- InGaZnO4 (amorphous, quench rate = 3 K/ps), In atom (bonded to 6 O; 2.44 Å from the defect) at an O vacancy holding two H (charge +2; as one H on metal and a hydroxyl; the missing O was bonded to 2 In and 1 Zn; nearest metals In at 2.1 Å, Zn at 2.1 Å, In at 2.2 Å, Ga at 2.9 Å and Zn at 3.4 Å): LAK on r2SCAN geometries (remark: such values missed their lab check, which had only other elements; a learned potential made the glass) quadrupole coupling constant C_Q of ¹¹⁵In 182 MHz